Formula  Space group  System  Theory  Remark  Result  lab value
AlPd$_4$  I4/m, no. 87  -  EAM (force field)  -  atomic volume 15.1 Å³ per atom  -
fluorite-type PtSn$_2$  -  [110], [001] shear strain component = +6.75%  DFT-PBEsol  -  mean density of states in a window of roughly ±0.2 eV centred on E$_F$ 0.370 states/eV per atom; mean Fermi speed 8.163 10⁵ m/s; strain energy 9.306 meV atom⁻¹; tangential stress 1.806 GPa  -
GePd$_7$  Fm-3m, no. 225  -  AM05  -  heat of formation -0.23 eV per atom  -
C$_3$MoTaTi$_2$  P-1, no. 2  biaxially strained by +1% in the (010) plane, cell otherwise fixed  DFT (r2SCAN)  -  mean density of states in a window of roughly ±0.4 eV centred on E$_F$ 0.424 states/eV per atom; strain energy 3.968 meV atom⁻¹; mean in-plane stress σ$_∥$ (positive = tensile) 5.244 GPa  -
FeK$_2$O$_6$Se$_2$  R-3m, no. 166  -  DFT (r2SCAN)  -  magnetization M 0.36 μB/atom  -
Fe$_5$Ni$_6$Pd  Immm, no. 71  -  DFT-PBEsol  -  calculated density 9.171 g/cm³; average nearest-neighbor distance 2.457 Å; unit-cell edge length a 3.526 Å; b-axis lattice constant 7.120 Å; unit-cell parameter c 10.64 Å; avg. NN distance at the Pd site (12 neighbors) 2.545 Å  -
AlCd$_2$MgSc$_8$Zn$_4$  P2/m, no. 10  -  DFT (r2SCAN)  -  calculated density 4.644 g/cm³; average nearest-neighbor distance 2.917 Å; unit-cell edge length a 8.394 Å; b-axis lattice constant 4.830 Å; unit-cell parameter c 8.401 Å; angle between the a and c axes of the conventional cell 109.6 deg  -
AuCu3-type Ir$_3$U  -  -  DFT (r2SCAN)  -  calculated band-gap energy 0.00 eV  band gap = 0 eV (AuCu3 type, a metal, no gap)
Gd3Co2Zn  P4/mmm  on the lattice of Lu3Co2Zn  PBEsol+DMFT  -  largest persistent d-electron local moment in the paramagnet 0.320 Bohr magnetons; largest instantaneous d-electron local moment 1.455 Bohr magnetons; effective mass enhancement 1.475  -
N$_2$SnZn  Pna2$_1$, no. 33  same cell size and shape as ZnGeN$_2$  DFT (r2SCAN)  -  average nearest-neighbor distance 1.930 Å; avg. NN distance at the Sn site (4 neighbors) 1.979 Å  -
LaMn$_2$  Fd-3m, no. 227  -  DFT (LDA)  not the ground state  magnetization M 0.96 μB/atom  -
GaLi$_5$Mn$_2$  Pbam, no. 55  -  DFT-PBEsol  -  calculated density 2.906 g/cm³; average nearest-neighbor distance 2.620 Å; unit-cell edge length a 5.468 Å; b-axis lattice constant 10.45 Å; unit-cell parameter c 4.287 Å; avg. NN distance at the Li site (12 neighbors) 2.837 Å  -
Ag$_4$Au$_3$Sr$_2$  Fmmm, no. 69  uniaxial [001] strain of +1.5%, laterally clamped  DFT (r2SCAN)  -  mean density of states in a window of roughly ±0.2 eV centred on E$_F$ 0.336 states/eV per atom; strain energy 1.676 meV atom⁻¹; uniaxial stress (tension positive) 1.509 GPa  -
GeLi$_2$S$_3$SeSr  Cm, no. 8  -  DFT-PBEsol  -  heat of formation -1.24 eV per atom  -
Al$_3$As$_3$Ga$_3$PSb$_2$  Cm, no. 8  -1.5% strain applied along the [100] axis  optB88-vdW  -  conduction-band effective mass 0.21 mₑ  -
B4PNSb2  Pmm2  -  PET-MAD-S 1.6 (machine-learned potential)  without LO-TO splitting  highest-frequency Γ mode without LO–TO splitting 812 1/cm  -